H-covered AlN(0001)-2×2 with N adatoms, reaction H* + H* → H2(g) (recombinative desorption) at an adatom and the nearest rest atom (N-H and Al-H), 1.00 nm² cell by r2SCAN+rVV10 (remark: not checked against measurements) → energy of reaction including desorption of the gaseous product 2.95 eV, reaction energy (to the adsorbed products, before desorption) 2.76 eV, desorption energy E_des of the gaseous product 0.19 eV
Hf(OEt)4 adsorbed on dried amorphous SiO2, with strained, exposed Si and 1.4 free OH per nm², coverage 0.34 per nm², intact by r2SCAN+rVV10 (remark: one small patch, and a learned potential made the glass; the surface is metastable, as it has a lower form; at best metastable, as a reacted form is lower in r2SCAN+rVV10) → E_def(surface) 2.37 eV, adsorbate distortion energy 1.23 eV, interaction energy of the deformed adsorbate and surface -6.99 eV, adsorption energy contribution from nonlocal vdW correlation -0.67 eV
gaseous Mo(MeCp)(CO), name: carbonyl(methylcyclopentadienyl)molybdenum by ωB97M-V//ωB97X-D3(BJ) (remark: a ground state's spin is unsure) → cation relaxation energy (E_relaxed − E_neutral geometry) -0.28 eV
polar orthorhombic (Pca21) Hf₀.₅Zr₀.₅O₂ with Ga on 6.25% of the cation sites and compensating vacancies on 1.56% of the O sites, (001) film at +1% biaxial strain, one quasi-random Hf15Zr15Ga2O63 cell, single domain, axis 1 the long one and 3 along the polarization as counted from fluorite by DFT-PBEsol (remark: not checked against measurements) → substrate-clamped piezoelectric constant d33,f in the out-of-plane direction -4.18 pm/V